{"compound": "amorphous SiO₂ surface with OH at an areal density of 4.1 nm⁻²", "system": "C atom (in C9H24HfN3; bonded to 3 H and N; one of 3 alike) of the adsorbed product of the step O-H* + Hf(NEtMe)4 → O-Hf(NEtMe)3* + HNEtMe, θ = 0.69 nm⁻²", "method": "r2SCAN ΔSCF on r2SCAN+rVV10 geometries", "remark": "its lab check passed, but had no case like this; one small patch, and a learned potential made the glass; the surface is metastable, as it has a lower form; the product may have lower forms", "C 1s XPS peak position on a binding-energy scale zeroed at the adsorbate-free surface's vacuum level and calibrated with one measured line [eV]": 291.12}